First-principles data

r2SCAN gives a (10-10) film of Mn2AlO6 (about 8 Å thick (on the ordered crystal's own axes), with Zn for the outermost Mn) a magnetic moment of 0.2 μB/atom.

HSE06 gives the (010) facet of Ni₃CoFe₂ (space group Cmmm) (d_slab = 15.7 Å) a magnetic moment of 1.7 μB/atom.

r2SCAN gives Al₈Cu₂PtNiEu₄ (space group Cm) a magnetic moment of 1.8 μB/atom.

PBEsol+SOC predicts that Co₅V (space group Cmmm) (remark: doubtful) has a magnetic moment of 0.7 μB/atom.

LDA gives a nanosheet of MnTaTe₂ (space group P2₁/c) (1L) a magnetic moment of 0.1 μB/atom.

r2SCAN predicts that the (110) facet of L21 SnNiRh₂ (d_slab = 8.6 Å) has a magnetic moment of 0.4 μB/atom.

PBEsol gives the (100) facet of VYO₃ (space group Pnma) (d_slab = 8.4 Å) a magnetic moment of 0.4 μB/atom.

PBEsol gives the (110) facet of Al₅CuPtCo (space group P4mm) (d_slab = 6.0 Å) a magnetic moment of 0.0 μB/atom.

vdW-DF-C09 gives the (112̄0) facet of NiCo₃ (space group R3̄m) (d_slab = 7.3 Å) a magnetic moment of 1.4 μB/atom.

r2SCAN predicts that the (010) surface of MnFeB2 (space group Amm2) (7.2 Å film) has a magnetic moment of 1.2 μB/atom.

r²SCAN+rVV10 gives the (110) facet of Al₅CoTaTi₃ (space group P4mm) (d_slab = 7.9 Å) a magnetic moment of 0.3 μB/atom.

PBEsol predicts that the (100) facet of CrTiN (space group P4/nmm) (d_slab = 4.4 Å) (remark: doubtful) has a magnetic moment of 0.3 μB/atom.

PBEsol predicts that the (110) facet of AlFeMnTi (space group F4̄3m) (d_slab = 4.1 Å) (remark: doubtful) has a magnetic moment of 0.7 μB/atom.

r2SCAN gives NiPt₅ (space group Pm) (remark: doubtful) a magnetic moment of 0.3 μB/atom.

PBEsol predicts that FeCrNb₄B₄ (space group P4/m) has a magnetic moment of 0.2 μB/atom.

PBEsol predicts that the (112̄0) facet of Pd₃Co₅ (space group P3m1) (d_slab = 5.2 Å) has a magnetic moment of 1.2 μB/atom.